- CaGaGeRh3 (space group P-6m2, no. 187): GGA-PBEsol density of states within about 0.4 eV of the Fermi level 0.512 states/eV per atom
- Pd6Sn2Te (space group P-62m, no. 189), neutral palladium on the tin site, 27-atom cell, from the pure elements: vdW-DF-cx (remark: doubtful: it includes the strain energy of another functional's geometry) defect formation energy 1.46 eV